First-principles data

Si(100)-(2×1), with one H on each dimer atom, etch step H2O2(g) → H2O (near the surface, with no covalent bond to it) + O (on the site's neighbour Si and a further Si), with the surface's Si-Si and As-Si parted (the first reaction of H2O2 near the Si-Si back bond of (*Si)2(*SiH)SiH; doped with As; As in place of a subsurface Si, two bonds from the site), 1.18 nm² cell by r²SCAN+rVV10 (remark: a state is metallic, and so sensitive to the k-mesh) → difference in outward supercell dipole between the transition state and the starting surface (TS minus surface) -0.16 e Å